| Compound | Space group | Case | Method | Remark | Result |
|---|---|---|---|---|---|
| a shorted capacitor of polar (Pca21) Hf0.5Zr0.5O2 (001) between Mo(110) electrodes | - | 8 cation planes thick, ordered alloy, bcc Mo strained to fit the film, abrupt single-domain model, polarization counted from cubic fluorite, with 1/2 O added and 1/2 H added for each outermost cation at its top interface, polarized away from the top interface, at the interface that the polarization points away from | r²SCAN+rVV10 | not checked against measurements | film–electrode spacing, measured from the outermost cations to the first electrode plane 3.04 Å; buckling of the first electrode layer 0.31 Å; Bader charge per unit area of the electrode half nearer the interface 7.67 e/nm²; average atoms-in-molecules (AIM) charge q(H) of the film's outermost hydrogen -0.47 e; average atoms-in-molecules (AIM) charge q(O) of the film's outermost oxygen -1.21 e; Δz_max of the film's H beyond its outermost cations 1.65 Å |
| Mo | Im-3m | kink in the step along [1-11] on the (110) surface, unreconstructed, from the vicinal (11 7 -2) surface with kinks 7.2 Å apart and terraces 8.6 Å wide, for the Mo atom with 13 neighbours within 3.25 Å | DFT (PBEsol) | - | displacement u_⊥ from the bulk lattice site (normal to the vicinal plane, positive outwards) 0.02 Å; mean bond strain with respect to the bulk crystal -0.8 %; ε_d − E_F (occupied states only) -2.94 eV |
| restructured pre-fluorinated monoclinic ZrO2(-111) carrying F, following adsorption of 0.8 HF molecules per nm² | - | 1.33 nm² cell | r²SCAN+rVV10 | a rebuilt layer, which a real surface needn't reach | Q_Bader (mean, before modification) of surface O that ends up bonded to 1 added H -1.27 e; ⟨q_Bader⟩ after modification, surface O coordinated by 1 added H -1.32 e; mean O–Zr back-bond length before modification, for back bonds that stay intact, surface O bonded to 1 of the added H 2.093 Å; ⟨d(O–Zr)⟩ of the intact back bonds after modification for surface O bonded to 1 of the added H atoms 2.244 Å |
| Si(111) with a full monolayer of atomic H in atop positions | - | ordered monolayer of the alkene C14H25F3 (Si-H* + R-CH=CH2 → Si-CH2CH2R*, R = 12,12,12-trifluorododecyl), 3.13 molecules per nm², 2 per cell | rev-vdW-DF2 | this kind of calculation missed its lab check; such changes were mostly too negative | Φ_coated − Φ_uncoated (step in E_vac at zero band bending) -0.10 eV |
| α-quartz SiO2 | P3221 | arsenic on the oxygen site (As_O), net spin 1 μB at charge 0 and 0 μB at charge -1 | DD-r²SCAN | a lower state was found | mass-weighted displacement ΔQ between charge states 0 and -1 1.74 amu^½ Å; largest atom displacement on changing charge state, 0/-1 0.11 Å |
| gas-phase DEA reaction ReO3F + e⁻ → ReO2F + O⁻ | - | - | B2GP-PLYP-D3(BJ)//ωB97X-D3(BJ) | not checked against measurements | 0 K thermochemical threshold energy 4.74 eV |
| amorphous oxide with a metal composition of In:Ga:Zn = 4:1:1 | - | Zn atom (bonded to 5 O at 2.01 to 2.18 Å), defect-free, quenched sample 2 | r²SCAN with semicore states | such values missed their lab check; a learned potential made the glass | ⁶⁷Zn quadrupole coupling constant (C_Q) 27.1 MHz |
| gaseous Co(C2H4)2 | - | name: bis(ethylene)cobalt | binary-encounter-Bethe (BEB) theory on Hartree-Fock orbitals with an ωB97M-V threshold | not checked against measurements; its ionization threshold is unsure; Hartree-Fock's electronic state may differ from DFT's; spin-contaminated | Maxwell-averaged electron ionisation rate coefficient ⟨σv⟩ at T_e = 2 eV 1.6e-15 m³/s; Maxwell-averaged electron ionisation rate coefficient ⟨σv⟩ at T_e = 3 eV 6.9e-15 m³/s; Maxwell-averaged electron ionisation rate coefficient ⟨σv⟩ at T_e = 5 eV 2.8e-14 m³/s; Maxwell-averaged electron ionisation rate coefficient ⟨σv⟩ at T_e = 10 eV 1.1e-13 m³/s |
| adsorbed Cl atom (Cl_ad) on free-standing monolayer 1T-HfSe2 | - | - | hybrid DFT (HSE06) | such sites, shapes and spins missed their lab check | total spin magnetisation (q = +1) 0.0 μ_B; nearest-neighbor distance of the Cl atom (to Se) in the +1 charge state 2.15 Å; Cl height above the top atomic layer in charge state +1 1.96 Å; Bader net charge on chlorine in charge state +1 -0.28 e; total spin magnetisation (q = -1) 0.0 μ_B; nearest-neighbor distance of the Cl atom (to Hf) in the -1 charge state 2.44 Å |
| amorphous In-Ga-Zn oxide (In:Ga:Zn = 10:1:1) | - | O atom (bonded to 3 In and 1 Zn at 1.99 to 2.28 Å) (the higher in coupling of 2 such), defect-free, quenched sample 2 | DFT (r2SCAN) | such values missed their lab check; a learned potential made the glass | ¹⁷O quadrupolar coupling constant C_Q 2.50 MHz; electric field gradient asymmetry parameter 0.44 |
| the reaction SiH3SiHSiH3* → SiH3SiH* + SiH3* on Co/Si-terminated CoSi2(110) | - | - | optB88-vdW//rev-vdW-DF2 | not checked against measurements; an adsorbate has partly split | energy of reaction with all species adsorbed separately -0.52 eV |
| O-vacancy defect near the interface of an amorphous HfO2 film on amorphous In3GaZn2O8 | - | 1.4 Å into the amorphous HfO2 from interface 2, total charge 0, reaction: the O vacancy + H2 → 2 H on its cations | DFT (r2SCAN) | one path at one site in one model; the H2 is bound to the site; not checked against measurements | activation energy for the reverse reaction, E_a,r 1.26 eV |
| an N vacancy near the interface of Al2O3 on GaN(0001) | - | 4.1 Å into the GaN from interface 1, the Ga face, (0001), of GaN against Al2O3, at a site bonded to 4 Ga | DFT (r2SCAN) | one site in one model; one charge is only metastable; the same calculation in HSE06 missed its lab check | E(+3/+2) − E_V, with E_V of GaN -0.06 eV; E(+3/+1) − E_V, with E_V of GaN -0.07 eV; E(+2/+1) − E_V, with E_V of GaN -0.08 eV; E(0/-1) − E_V, with E_V of GaN 2.44 eV |
| (Al,Nb)-codoped HfO2 in the non-polar Pbcn phase, with Al on 12.5% and Nb on 12.5% of cation sites | - | stress-free, one quasi-random Hf24Al4Nb4O64 cell | DFT (LDA) | not checked against measurements | smallest of the three pseudocubic lattice parameters 4.814 Å; middle pseudocubic lattice parameter 5.062 Å; longest pseudocubic lattice constant 5.570 Å |
| amorphous oxide with a metal composition of In:Ga:Zn = 2:3:1 | - | In atom (bonded to 6 O; to 5 O without the defect; 3.56 Å from the defect) at an O vacancy holding one H (charge -1; as H on metal; the missing O was bonded to 2 In, 1 Ga and 1 Zn; nearest metals In at 1.5 Å, In at 1.8 Å, In at 2.6 Å, In at 2.8 Å and Ga at 3.4 Å) | DFT (r2SCAN) | such values missed their lab check, which had only other elements; a learned potential made the glass; metals trap two of the electrons, and in HSE06 such forms are almost never as stable as charge +1 | ¹¹⁵In NQCC (C_Q) 170 MHz; electric field gradient asymmetry parameter 0.65 |
| Ti2AlC MAX phase | - | r2SCAN structure | r²SCAN + Boltzmann transport with a constant mean free path | not checked against measurements | orbital magnetoresistance with the field perpendicular to the current (three-axis average, field × mean free path = 100 T nm) 1.1 %; orbital magnetoresistance with the field perpendicular to the current (three-axis average, field × mean free path = 1000 T nm) 33 %; longitudinal orbital MR (three-axis average, field × mean free path = 100 T nm) 0.36 %; longitudinal orbital MR (three-axis average, field × mean free path = 1000 T nm) 6.0 % |
| third transition state in the aqueous cleavage of the Si-O bond of SiH(OSiH3)2-OSiH3 (a cluster model of hydrogen silsesquioxane) by HF | - | 3 further explicit waters, etchant at 1 mol/L, associative path; at this point: Si-O breaks | ωB97M-V/SMD//B3LYP-D4 | - | Si-O Wiberg bond order (bond to the leaving group) 0.22; IAO partial charge of the central Si 1.69 e; IAO-derived partial atomic charge on the O being displaced -0.87 e |
| gas-phase MoF⁺ production via e⁻ + MoF(OH) → MoF⁺ + OH + 2e⁻ | - | - | CCSD(T)//ωB97X-D3(BJ) | not checked against measurements | 0 K thermochemical threshold energy 12.24 eV |
| low-density a-InGaZnO4 (ρ = 5.53 g/cm³) | - | In atom (bonded to 6 O at 2.05 to 2.32 Å), defect-free, quenched sample 3 | DFT (r2SCAN) | such values missed their lab check, which had only other elements; a learned potential made the glass | ¹¹⁵In NQCC (C_Q) 225 MHz; electric field gradient asymmetry parameter 0.73 |
| amorphous oxide with a metal composition of In:Ga:Zn = 1:1:4 | - | Zn atom (bonded to 5 O at 1.94 to 2.46 Å), defect-free, quenched sample 4 | r²SCAN with semicore states | such values missed their lab check; a learned potential made the glass | ⁶⁷Zn quadrupole coupling constant (C_Q) -24.1 MHz |
| initially bare TiN(100), then modified (N replaced by 2 O: 5.6 per nm²) | - | recoil ejection of O from the surface, kick along the outward normal to the O atom, which has 2 O-Ti bonds to the surface and lies 0.02 Å below the highest atom, 0.71 nm² cell at 0 K | DFT (r2SCAN) | not checked against measurements | unrelaxed binding energy of O (cost of removal as a neutral atom, all atoms fixed) 8.31 eV |
| an O vacancy near the interface of amorphous Al2O3 on amorphous InGaZnO4 | - | 4.3 Å into the amorphous Al2O3 from interface 1, at a site bonded to 4 Al | hybrid DFT (HSE06) | one site in one model; one charge is only metastable; this method missed its lab check; includes rebonding | vertical CTL (0 → +1) referenced to the VBM of a-InGaZnO4 2.73 eV; Franck-Condon relaxation energy in charge state +1 after the vertical transition from 0 1.28 eV; mass-weighted displacement ΔQ between charge states +1 and 0 4.0 amu^½ Å |
| gas-phase dissociation PHMe → PH + CH3 | - | - | ωB97M-V//ωB97X-D3(BJ) | not checked against measurements | BDE(0 K) 2.92 eV |
| gaseous bis(tert-butylimido)bis(dimethylamido)molybdenum (Mo(NtBu)2(NMe2)2) | - | N atom (bonded to 2 C and Mo; one of 2 alike), isolated molecule | r²SCAN on r²SCAN+rVV10 geometries | - | net Bader charge of the nitrogen atom in the ground state -1.23 e; Bader charge on N in the core-hole state, including the charge of the hole -1.17 e |